DFT results

Task: estimate the r2SCAN+rVV10 result for C10H10BrNS [P-1].
Answer: energy separation ΔE to the next valence band 0.00 eV

Q: What does DFT-r2SCAN give for Ag5 Cl8 Y1 [I-4]?
A: The DOS effective mass m_d* of the conduction band is 0.34 m0, the N_C (300 K) is 5e+18 cm^-3, the energy difference between the first and second conduction bands is 1.23 eV, the hole effective mass is 1.8 m0, the density of states effective mass of holes is 4.0 m0 and the effective density of states for holes at T = 300 K is 2e+20 cm^-3.